First-principles data

Q: What does DFT-HSE06 give for Zn on the Al site in Ca₃AuAl₃Ge₂ (P31m) (substitution level 1/9)?
A: The density of states within about 0.4 eV of the Fermi level is 0.132 states/eV per atom.

Task: estimate the optB88-vdW result for Sr substituting for Ba in BaLaTe2 (R3m) (1 in 7).
Answer: density of states within about 0.4 eV of the Fermi level 0.543 states/eV per atom

Task: estimate the DFT (LDA) result for VSnS₄ (C2/m).
Answer: density of states within about 0.4 eV of the Fermi level 0.531 states/eV per atom, spin polarisation near the Fermi level 40.33 % and largest spin moment on one atom 0.860 μB

Q: What does DFT-r2SCAN give for Ga substituting for Sb (4-fold site) in UPdSb2 (P4/nmm) (1 in 16)?
A: The density of states within about 0.4 eV of the Fermi level is 0.691 states/eV per atom, the spin polarisation near the Fermi level is -0.72 %, the net spin moment of the cell is 1.277 μB and the largest spin moment on one atom is 2.409 μB.

Q: What does MS-B86bl give for In on the Au site in YbAu₄ (C2/m) (substitution level 1/24) (remark: doubtful)?
A: The density of states within about 0.4 eV of the Fermi level is 0.300 states/eV per atom.

Task: estimate the MS-B86bl result for Ge on the In site (next to 2 In and 10 Sr) in Sr₇In₃O₂ (P2/m) (substitution level 1/6).
Answer: density of states within about 0.4 eV of the Fermi level 0.351 states/eV per atom

Q: What does DFT-PBEsol give for Cu substituting for Fe in ScFe4P2 (P42/mnm) (1 in 16)?
A: The density of states within about 0.4 eV of the Fermi level is 0.894 states/eV per atom, the spin polarisation near the Fermi level is -7.08 %, the net spin moment of the cell is 11.83 μB and the largest spin moment on one atom is 1.507 μB.

Q: What does DFT-PBEsol give for a neutral O vacancy in Zr6NO (R-3) (32-atom cell)?
A: The density of states within about 0.4 eV of the Fermi level is 0.747 states/eV per atom.

Q: What does EV93 give for Pd₈GaTe₂ (P-1)?
A: The density of states within about 0.4 eV of the Fermi level is 0.423 states/eV per atom.

Q: What does r²SCAN+D3(BJ)-ATM give for a neutral Pt-site vacancy (9-fold site) in Pt₃Sn₂ (Cmcm) (supercell of 30 atoms)?
A: The density of states within about 0.4 eV of the Fermi level is 0.358 states/eV per atom.

Q: What does DFT-r2SCAN give for Al on the Ga site (12-fold site) in AgGa₆ (P4/mmm) (substitution level 1/24)?
A: The density of states within about 0.4 eV of the Fermi level is 0.343 states/eV per atom.

Q: What does rMS-RPBEl give for MnPd₆In (P4/mmm)?
A: The density of states within about 0.4 eV of the Fermi level is 0.793 states/eV per atom, the spin polarisation near the Fermi level is -1.67 % and the largest spin moment on one atom is 4.039 μB.

Task: estimate the DFT-PBEsol result for Ba on the K site in K₂ScRuO₆ (Fm-3m) (substitution level 1/8).
Answer: density of states within about 0.4 eV of the Fermi level 0.437 states/eV per atom

Task: estimate the DFT-HSE06 result for Mg3Pt3Zn2 (P63/mcm).
Answer: density of states within about 0.4 eV of the Fermi level 0.291 states/eV per atom

Task: estimate the r²SCAN+SOC result for a neutral C-site vacancy (site 1 of 3) in Hf₄VC₅ (R-3m) (supercell of 30 atoms).
Answer: density of states within about 0.4 eV of the Fermi level 0.218 states/eV per atom

Task: estimate the DFT-HSE06 result for BaMg2AgSi (I4mm).
Answer: density of states within about 0.4 eV of the Fermi level 0.380 states/eV per atom

Q: What does optB88-vdW give for TaNi₃ (R-3m)?
A: The density of states within about 0.4 eV of the Fermi level is 0.685 states/eV per atom.

Task: estimate the LAK result for CaPtPdAl₂ (P4/nmm).
Answer: density of states within about 0.4 eV of the Fermi level 0.456 states/eV per atom

Q: What does r²SCAN-L give for PtSeTe (C2/m)?
A: The density of states within about 0.4 eV of the Fermi level is 0.330 states/eV per atom.

Q: What does DFT (LDA) give for a neutral Al antisite on the Ir site in IrAgCu₂Al₄ (P3m1) (supercell of 32 atoms)?
A: The density of states within about 0.4 eV of the Fermi level is 0.259 states/eV per atom.

Q: What does DFT-PBEsol give for TiWPt2Al4 (Pmm2)?
A: The density of states within about 0.4 eV of the Fermi level is 0.555 states/eV per atom.

Task: estimate the DFT-HSE06 result for Sb on the Ir site in post-perovskite CaIrO₃ (substitution level 1/6).
Answer: density of states within about 0.4 eV of the Fermi level 0.211 states/eV per atom

Task: estimate the DFT-PBEsol result for TiHf₂C₂N (P3m1).
Answer: density of states within about 0.4 eV of the Fermi level 0.220 states/eV per atom

Task: estimate the DFT (LDA) result for SrMg₆Sn₂ (P4/mmm) (remark: doubtful).
Answer: density of states within about 0.4 eV of the Fermi level 0.372 states/eV per atom